First-principles data

At the CCSD(T)//ωB97X-D3(BJ) level, Cl atom loss from gaseous SiCl3(NSi2H6) to form SiCl2(NSi2H6) (remark: not checked against measurements) shows a BDE at 0 K of 4.78 eV.
At the r²SCAN-D4//ωB97X-D3(BJ) level, the gas-phase dissociation Al(CF3) → Al + CF3 (remark: not checked against measurements) shows a BDE at 0 K of 2.77 eV.
According to r²SCAN-D4//ωB97X-D3(BJ), the dissociation of gaseous MnI(CO)2 into MnI(CO) and CO (remark: not checked against measurements) has a BDE at 0 K of 0.90 eV.
At the B2GP-PLYP-D3(BJ)//ωB97X-D3(BJ) level, F atom loss from gaseous CFCl2 to form CCl2 (remark: not checked against measurements) shows a BDE at 0 K of 4.19 eV.